Simulation summary

trigonal TiNbCN (P3m1) by AM05 → calculated band gap 0.00 eV
tetragonal Ag2CuIn (I-4m2) by PBE+D3 → calculated band gap 0.00 eV
Ga2AlAs3 (Imm2) by mBJ → calculated band gap 1.95 eV
TiSiC2 (R3m) by PBE0 → calculated band gap 2.79 eV
CaGaSiH (P3m1) by HSE06 → calculated band gap 0.62 eV
InP, uniaxially strained by -2% along [111] by LAK → calculated band gap 1.31 eV; vs experimental value: unstrained InP (zincblende, F-43m): band gap 1.34 eV (298 K, direct)
trigonal VAlNAs (P3m1) by PW91 → calculated band gap 0.00 eV
cubic NaO4Cl (F-43m) by GW (G0W0@PBE) → calculated band gap 7.67 eV
fluorite CdF2 (Fm-3m), biaxially strained by +2.25% in the (001) plane, cell otherwise fixed by PBE → calculated band gap 2.69 eV; vs experimental value: unstrained CdF2 (Fm-3m): band gap 8.0 eV (approximate)
perovskite KMgF3 by HSE06 → calculated band gap 9.54 eV
MgO, [001], [110] shear strain component = +2.25% by GW (G0W0@PBE) → calculated band gap 7.06 eV; vs experimental value: unstrained MgO (rock salt, Fm-3m): band gap 7.7 eV
tetragonal BaCu2S2 (I4/mmm) by LDA → calculated band gap 0.43 eV; vs experimental value: BaCu2S2 (phase not stated): band gap 2.3 eV
coloradoite (HgTe), pressurized to 2 GPa by PBEsol0 → calculated band gap 0.51 eV; vs experimental value: HgTe (zincblende, F-43m) at ambient pressure: band gap 0.0 eV (298 K, zero-gap, direct)
tetragonal TlInTe2 (I4/mcm) by HSE06 → calculated band gap 1.16 eV; vs experimental value: band gap 0.86 eV (indirect)
tetragonal CaPd2Si2 (I4/mmm) by r2SCAN → calculated band gap 0.00 eV
AlAs, pressurized to 0.5 GPa by rVV10 → calculated band gap 1.50 eV; vs experimental value: AlAs (zincblende, F-43m) at ambient pressure: band gap 2.13 eV (300 K)